First-principles data

crystal & system & functional & remark & ∫(ρ↑ − ρ↓) dV over the atom's Voronoi cell [electrons] \\
\hline
diamond cubic elemental silicon & substitutional Zn atom paired with a C interstitial, charge -1, spin 1/2, about C2v symmetry, nucleus: Si with 1 Zn at 2.29 Å and 3 Si at 2.32 to 2.33 Å, 3.5 Å from the atom with the most spin, mean of 2 alike & DD-PBE0 on HSE06 geometries & a lower, rearranged state exists & 0.038 \\